Simulation summary

HfV3C4 (space group R-3m), neutral Hf-on-V antisite (site 1 of 2), 32-atom cell, from the pure elements by PBEsol → defect formation energy -0.2 eV
TiAl12 (space group Im-3), (001) surface, 3.8 Å film by r²SCAN → density of states within about 0.2 eV of the Fermi level 0.652 states/eV per atom
YAuAl (space group Pnma), Cd substituting for Au, 1 in 8 by HSE06 → substitution energy 1.4 eV
Os$_{2}$LaB$_{2}$ (space group No. 70), neutral B vacancy (V$_{\mathrm{B}}$), relative to the pure elements, supercell of 30 atoms by SG4 (remark: doubtful: it includes the strain energy of another functional's geometry) → defect formation energy 3.3 eV
Cd$_{6}$S$_{2}$SeTe$_{3}$ (space group No. 156) by r²SCAN → lattice constant a 4.424 Å, lattice constant c 21.75 Å
Pd$_{5}$Mo (space group No. 65) by r²SCAN → density of states within about 0.2 eV of the Fermi level 0.793 states/eV per atom
Rh$_{2}$YB$_{2}$C (space group No. 69) by HSE06 → volume 12 Å³/atom
ilmenite-type TiSnO$_{3}$ (space group No. 148), isolated sheet, 1 ML by r²SCAN+rVV10 → energy of formation -2.6 eV/atom
PdHF$_{6}$ (space group No. 12), neutral Pd vacancy (V$_{\mathrm{Pd}}$), 32-atom host supercell by rVV10 → density of states within about 0.4 eV of the Fermi level 0.885 states/eV per atom
Sn$_{2}$Ti$_{3}$Hf (space group No. 38) by PBEsol → calculated band gap 0.0 eV
CaTi2O4-type magnesium aluminate, Ta substitutional on Al (Ta$_{\mathrm{Al}}$), 1 out of 12 by r²SCAN (remark: doubtful) → largest spin moment on one atom 0.867 μB
ZnCu$_{2}$PdY$_{4}$ (space group No. 166), (11$\bar{2}$0) slab, slab thickness = 12.2 Å by SOGGA (remark: doubtful: it includes the strain energy of another functional's geometry) → surface energy 1.3 J/m2
Zr4NbAu3 (space group P4/mmm), In substituting for Au (8-fold site), 1 in 12 by r²SCAN → substitution energy 0.4 eV
Zn$_{2}$Cu$_{2}$Ca$_{3}$P$_{4}$ (space group No. 164), Si substitutional on P (Si$_{\mathrm{P}}$) (3-fold site), 1 out of 12 by r²SCAN (remark: doubtful) → net spin moment of the cell 0.249 μB, largest spin moment on one atom 0.025 μB
hexagonal magnesium diboride, Zr substitutional on Mg (Zr$_{\mathrm{Mg}}$), Zr doping level: 6.25% by N12 → density of states within about 0.4 eV of the Fermi level 0.207 states/eV per atom
HgIn$_{2}$S$_{4}$ (mercury indium sulfide) (space group No. 141), neutral In vacancy (V$_{\mathrm{In}}$), 28-atom host supercell by r²SCAN → net spin moment of the cell 3 μB, largest spin moment on one atom 0.391 μB
Mg$_{2}$TeSe (space group No. 123) by HSE06 → calculated band gap 1.4 eV
AlInTe$_{3}$ (space group No. 36) by r²SCAN+D3(BJ) → density 5.373 g/cm³, mean distance to the nearest neighbour 2.673 Å, lattice constant a 4.228 Å, lattice constant b 22.01 Å, lattice constant c 6.971 Å, mean distance from Te to its nearest neighbour 2.629 Å
V2Rh9Al (space group P4/mmm), neutral V vacancy, 48-atom cell, from the pure elements by HSE06 (remark: doubtful: it includes the strain energy of another functional's geometry) → defect formation energy 4.3 eV
NbTa$_{2}$Sc$_{3}$C$_{6}$ (space group No. 12), (010) slab, slab thickness = 4.8 Å by r²SCAN → work function 3.9 eV
L12 Co$_{3}$V, Nb substitutional on vanadium (Nb$_{\mathrm{V}}$), 1 out of 8 by optB88-vdW (remark: doubtful: it includes the strain energy of another functional's geometry) → substitution energy 0.1 eV
Ga$_{2}$ZnS$_{2}$Te$_{2}$ (space group No. 1), neutral Zn vacancy (V$_{\mathrm{Zn}}$), 35-atom host supercell by PBEsol0 (remark: doubtful) → calculated widest gap near the Fermi level 1.753 eV
Cd2Hg3S3Se2 (space group Imm2) by r²SCAN (remark: doubtful: the gap is so narrow that the bands may be inverted) → mean electron mass 0.03 m_e
NdSF (space group P4/nmm), (100) surface, 9.7 Å film by PBEsol → largest spin moment on one atom 2.983 μB